Crystal & Symmetry & Case & Functional & Remark & Result \\
\hline
Ba0.762Ca2.238SnO & Pm-3m & random substitutional alloy & r²SCAN+rVV10 & - & ΔE_mix 63.8 meV atom⁻¹; interaction parameter Ω 0.561 eV per shared site; theoretical density 4.41 g/cm3; deviation from Vegard's law, (V − V_Vegard)/V_Vegard 1.5 % \\
Si & - & substitutional Ni & r²SCAN with HSE06 band edges & further charges may be stable & FWHM at room temperature of the luminescence from hole capture by a centre of charge -1 0.22 eV \\
monoclinic TaVO4 (tantalum vanadium oxide) & P21/c & (1 0 -1) surface, terminated by 2 O over TaV & r²SCAN+U & - & occupied surface-state energy relative to the VBM 0.15 eV; directionally averaged tensile surface stress 0.5 N/m \\
MgPdPt2O6 & Cmmm & interstitial Pt, in equilibrium with the phases into which the crystal would decompose & r²SCAN with HSE06 band edges & further charges may be stable & formation energy at the VBM for charge state +2 2.73 eV \\
pyrope (Mg3Al2Si3O12) & - & missing Al atom, under the most favorable growth conditions for the defect & r²SCAN with HSE06 band edges & - & formation energy at the VBM for charge state +3 4.73 eV; formation energy at the VBM for charge state +2 5.25 eV; formation energy at the VBM for charge state +1 6.24 eV; formation energy at the VBM for charge state -1 9.16 eV; formation energy at the VBM for charge state -2 10.45 eV; formation energy at the VBM for charge state -3 13.07 eV \\
tetragonal ZnIn2Se4 (zinc indium selenide) & I-4 & (1 1 0) surface, terminated by a half layer of ZnIn over Se & r²SCAN+rVV10 & - & surface energy σ 0.88 J/m2 \\
bixbyite In2O3 & Ia-3 & complex of a Ga dopant on an In site and a missing In atom & r2SCAN & Ga_In–v_In(+2) can rearrange into a lower defect; the host may rearrange around Ga_In–v_In(+2); the host may rearrange around Ga_In–v_In(+1) & (+/2+) charge transition level above the VBM -0.46 eV \\
alpha-quartz SiO2 & - & complex of a S dopant on an O site and a Li interstitial & PBE0 & the host may rearrange around S_O–Li_i(-1); the host may rearrange around Li_i(-1) & pairing energy for S_O[0] + Li_i[−] ⇌ (S_O-Li_i)[−] (positive = bound) 0.73 eV \\
Pb0.743Sr0.257Te & Fm-3m & random substitutional alloy & r²SCAN+rVV10 & - & heat of formation -0.88 eV atom⁻¹ \\
tetragonal intermetallic Zr2Pt2GaBi & I-42d & (0 0 1) surface, terminated by Zr2GaBi over 2 Pt, from the bulk band edges & HSE06 & - & VBM depth below vacuum 4.38 eV \\
rhombohedral Zr5C3N2 & R-3m & (10-11) surface, terminated by a half layer of Zr over N, Zr and C & r2SCAN & - & directionally averaged tensile surface stress -0.8 N/m \\
hexagonal KZnAs (potassium zinc arsenide) & P63/mmc & (0001) surface, terminated by a half layer of K over ZnAs & r²SCAN+rVV10 & The ionisation energy lies outside the usual range, so it may be wrong & directionally averaged tensile surface stress -0.1 N/m \\
LaMn2Si2B & P4/mmm & (101) surface, ending in half a plane of MnB over Si & r2SCAN & - & surface energy σ 1.57 J/m2 \\
ilmenite-type MgGeO3 & R-3 & Mg migration by the vacancy mechanism, charge: 2, path: the easiest that leads in all three directions & r²SCAN on a learned potential's paths & - & activation energy for migration in all three dimensions 1.24 eV \\
MgIrAsO6 & P-31c & (10-12) surface, ending in 2 O over O & r2SCAN & - & sphere-integrated magnetic moment of the topmost iridium atoms 0.65 Bohr magnetons \\
wolframite-type ScTaO4 & - & Ti dopant on a Ta site & r²SCAN with HSE06 band edges & further charges may be stable & (+/3+) charge transition level above the VBM 0.71 eV; (+/3+) charge transition level below the CBM 5.09 eV; (−/0) charge transition level above the VBM 1.12 eV; (−/0) charge transition level below the CBM 4.68 eV; (2−/−) charge transition level above the VBM 5.17 eV; (2−/−) charge transition level below the CBM 0.63 eV \\
Y2Mo4O15 & P21/c & Co on Mo's site, site 4e at 0.12 0.1 0.16 & r²SCAN with HSE06 band edges & - & (+/2+) charge transition level above the VBM 1.20 eV; (+/2+) charge transition level below the CBM 3.60 eV; (0/+) charge transition level above the VBM 1.68 eV; (0/+) charge transition level below the CBM 3.12 eV; (−/0) charge transition level above the VBM 2.10 eV; (−/0) charge transition level below the CBM 2.70 eV \\
tetragonal Sr2CoScAsO3 & P4/nmm & dilute solid solution of magnesium & r2SCAN & it replaces Sc & solution enthalpy at the solid solubility limit 0.19 eV; solute-induced volume change -1.0 Å³ per solute atom \\
tetragonal CuGa3As2Se2 & P-4m2 & H interstitial, under the most favorable growth conditions for the defect & r²SCAN with HSE06 band edges & - & defect formation energy at mid-gap 1.73 eV \\
AgCd2InSe4 & I-42m & In vacancy, in the growth that favours it most & r²SCAN+rVV10 with HSE06 band edges & further charges may be stable & defect formation energy at mid-gap 2.37 eV \\
Ba2YTaO6 & I4/m & Ti on Ta's site & r²SCAN with HSE06 band edges & - & unpaired electron number in the q = +1 state 0.00; unpaired electron number in the q = 0 state 1; unpaired electron number in the q = -1 state 0.00; unpaired electron number in the q = -2 state 1 \\
tetragonal AgBiCr2O8 (silver bismuth chromium oxide) & I-4 & missing O atom, 8g, (x, y, z) = (0.12, 0.24, 0.42), μ_i fixed by the compound's decomposition phases & r²SCAN with HSE06 band edges & further charges may be stable; By its imaginary polar vibration the perfect crystal would distort at 0 K, and these numbers are for the undistorted form & defect formation energy at mid-gap 0.21 eV \\
monoclinic Ag2CdP2S6 & C2/c & - & r²SCAN+rVV10 & - & heat of formation -0.39 eV atom⁻¹ \\
defect chalcopyrite CdGa2Te4 & - & (0 0 1) surface, terminated by a half layer of Ga over 2 Te, from the bulk band edges & r²SCAN+rVV10 & - & EA 3.70 eV \\